{"compound": "Rb", "space_group": "I4/mmm", "system": "(001) surface, 10.7 Å film", "method": "LDA+SOC", "remark": "doubtful", "D(E) averaged from about 0.2 eV below to about 0.2 eV above E_F [states/eV per atom]": 1.197}